Computed values

Formula  Symmetry  System  Method  Remark  Result
an isolated pair of neutral Cr and Sb atoms  -  lowest electronic state found  scalar-relativistic r²SCAN  -  highest occupied one-electron energy level at an internuclear separation of 0.7 Å -4.20 eV; highest occupied one-electron energy level at an internuclear separation of 0.8 Å -3.65 eV; highest occupied one-electron energy level at an internuclear separation of 0.9 Å -5.24 eV; highest occupied one-electron energy level at an internuclear separation of 1 Å -4.60 eV; highest occupied one-electron energy level at an internuclear separation of 1.1 Å -4.20 eV; highest occupied one-electron energy level at an internuclear separation of 1.2 Å -4.89 eV
Pd on S's site in free-standing monolayer 1T-SnS2  -  -  HSE  such sites, shapes and spins missed their lab check  total spin moment, charge state 0 0.0 μ_B; d_min(Pd–Sn) in charge state 0 2.62 angstrom; Bader charge of Pd for the defect in charge state 0 -0.40 e; total spin moment, charge state -1 1 μ_B; d_min(Pd–Sn) in charge state -1 2.53 angstrom; Bader charge of Pd for the defect in charge state -1 -0.26 e
*CH₃ → *CH₂ + *H over Rh(111)  -  -  harmonic transition-state theory on optB88-vdW//rev-vdW-DF2  the same calculation in rev-vdW-DF2 missed its lab check on barriers  log10(k_f/s⁻¹) at 200 °C 9.1; log10(k_f/s⁻¹) at 300 °C 9.8; log10(k_f/s⁻¹) at 400 °C 10.2; log10 of the site-normalized backward rate constant in s⁻¹ at unit coverages, 300 °C 7.9
amorphous mixed oxide of indium, gallium and zinc in the atomic proportions 1:2:1  -  O atom (bonded to 1 Ga and 2 Zn at 1.82 to 2.04 Å), defect-free, melt-quenched sample 3  r²SCAN  such values missed their lab check; a learned potential made the glass; the sign means little, as η is near 1  ¹⁷O quadrupole coupling C_Q (eQV_zz/h) 4.38 MHz; asymmetry η_Q of the quadrupole coupling tensor 0.91
bare (0001) face of ruthenium  -  reaction Ru(EtCp)(dmpd) → C14H19Ru* + H* (by C-H scission; Ru(EtCp)(dmpd) = (2,4-dimethylpentadienyl)(ethylcyclopentadienyl)ruthenium) at a full inhibitor layer of trimethoxy(propyl)silane (bound by Si(nPr)(OMe)3 → SiC6H15O3* + ½ H2; 1.9 per nm²), less one molecule per cell,, supercell area of 1.57 nm²  r²SCAN+rVV10  -  net Bader charge of the reacting Ru atom at the TS 0.07 e; net Bader charge of the reacting C atom at the TS -0.25 e; net Bader charge of the reacting H atom at the TS -0.01 e
InGaZnO₄ in the amorphous state  -  O atom (bonded to 1 In and 3 Ga; 2.39 Å from the defect) at interstitial H (charge -1; as H on metal; nearest metals Ga at 1.6 Å, Ga at 2.6 Å, In at 2.7 Å, Zn at 2.9 Å and Ga at 3.0 Å)  r²SCAN  such values missed their lab check; a learned potential made the glass; usually not the lowest form at this charge  ¹⁷O quadrupole coupling C_Q (eQV_zz/h) -1.72 MHz; asymmetry η_Q of the quadrupole coupling tensor 0.50
gaseous Zn(SiH3)⁻  -  singlet, anion of: (silyl)zinc  ωB97X-D3(BJ)  -  zero-point vibrational energy 0.564 eV; harmonic frequency of the softest vibrational mode 141 1/cm; maximum harmonic vibrational wavenumber 1960 1/cm
(La, Ta)-codoped t-HfO₂ (P42/nmc) with dopants on 6.25% and 6.25% of cation sites, respectively  -  stress-free, Hf₂₈La₂Ta₂O₆₄ SQS supercell, one configuration  GGA-PBEsol  the same calculation in r2SCAN+rVV10 missed its lab check; the tetragonal cell is distorted, and is tetragonal only on average  ⟨ε^S⟩, static relative permittivity 35.4; ε_min^S (static, smallest principal value) 22.1; intermediate principal static κ at fixed strain 40.2; largest principal low-frequency dielectric constant, clamped (fixed strain) 44.0
reaction H2O* + O* → 2 OH* on Mo/Si-terminated tetragonal MoSi2(110)  -  -  harmonic transition-state theory on RPBE//rev-vdW-DF2  a lower minimum lies just before the saddle  log10 of the forward rate constant in s⁻¹ at 200 °C, per site at unit coverages 9.0; log10 of the forward rate constant in s⁻¹ at 300 °C, per site at unit coverages 9.4; log10 of the forward rate constant in s⁻¹ at 400 °C, per site at unit coverages 9.7
SiO₂/Si(001) stack  -  added As atom (bonded to 3 O at 1.75 to 1.80 Å; 3.0 Å into the amorphous SiO2 from the interface) at a Si dangling bond (backed by three O) with As in place of the Si (charge 0; 3.0 Å into the amorphous SiO2 from the interface) in a stack  HSE  one small model of the interface  ground-state As partial charge from intrinsic atomic orbitals 1.36 e
SiCl₄(ads) → SiCl₃(ads) + Cl(ads) on C54-TiSi₂(131) (Si/Ti termination, a < b < c)  -  -  RPBE//rev-vdW-DF2  -  apparent activation barrier, referenced to the gas-phase reactant 0.38 eV
wurtzite Al₀.₇₅Sc₀.₂₅N doped with 16.7% La on the cation sites  -  (0001) epitaxial film, -1% biaxial strain, alloy modeled by one Al₂₈Sc₁₂La₈N₄₈ SQS  DFT-LDA  the same calculation in HSE06 missed its lab check  calculated energy gap (counting any defect levels) 2.11 eV
SiHN(C(CH3)(NCH(CH3)2))(CH(CH3)2) adsorbed on Ni/Si-terminated NiSi(010) (axes b < a < c)  -  -  RPBE//rev-vdW-DF2  the same calculation in rev-vdW-DF2 missed its lab check  formation energy referenced to gas-phase CH₄, NH₃, SiH₄ and H₂ 7.89 eV
MgO  Fm3̄m, #225  Au_Mg, 1×10²⁰ cm⁻³ of defects in the -1 charge state, neglecting phonon-carrier scattering  HSE06 (partly with r²SCAN force constants) + T-matrix and Boltzmann transport  the same calculation in r2SCAN missed its lab check on dopants that give free carriers; the defect's scattering is probably a little low  mean defect scattering rate of 2 THz phonons 410 ns⁻¹; mean defect scattering rate of 3 THz phonons 16 ns⁻¹; mean defect scattering rate of 4 THz phonons 21 ns⁻¹; mean defect scattering rate of 6 THz phonons 50 ns⁻¹; mean defect scattering rate of 8 THz phonons 120 ns⁻¹; mean defect scattering rate of 12 THz phonons 190 ns⁻¹
vacant O site near the interface of SiO₂ on the (110) surface of Si₀.₇₅Ge₀.₂₅ strained to Si  -  layer: amorphous SiO₂, distance from interface 2: 0.6 Å, bonded atoms: 2 Si  HSE  one site in one model; not converged with the cell's size; this method missed its lab check  effective correlation energy U_eff at charge state +1 -2.57 eV
amorphous SiO₂ with a methylated surface, used as a model of SiOCH, having 2.8 Si-CH₃ and 1.4 OH per square nanometer  -  butylsilane adsorbed, supercell area of 1.45 nm²  transition-state theory on r²SCAN+rVV10  not checked against measurements; one patch of a glass that a learned potential made; the slab may have a lower form  Arrhenius activation energy of molecular desorption at 250 °C 0.49 eV; lg(A/s⁻¹) for desorption of the undissociated molecule, T = 250 °C 17.4; 150 °C rate constant for desorption as the intact molecule, as log10(k/s⁻¹) 11.5; 250 °C rate constant for desorption as the intact molecule, as log10(k/s⁻¹) 12.7